DFT results

S substituting for Sb (site 2 of 3) in Ga5Al2P4Sb3 (Cm) (1 in 9) was studied in mBEEF (remark: doubtful: it includes the strain energy of another functional's geometry), where its substitution energy E_sub equals -0.3 eV.
Within LDA, the point defect Al_Ga in Ga₂Ag₃Ca (No. 191) (on 1 of 12 sublattice sites) (remark: doubtful: it includes the strain energy of another functional's geometry) is found to have a substitution energy E_sub of -0.1 eV.
The point defect Cu_Al (3-fold site) in π-phase Al₉FeMg₃Si₅ (on 1 of 18 sublattice sites) was studied in PET-OMat-S (machine-learned potential), where its substitution energy E_sub equals 0.3 eV.
Within HSE06+D3(BJ), the point defect I_Se (site 1 of 4) in MoTaS₂Se₂ (No. 156) (on 1 of 12 sublattice sites) (remark: doubtful: it includes the strain energy of another functional's geometry) is found to have a substitution energy E_sub of 1.1 eV.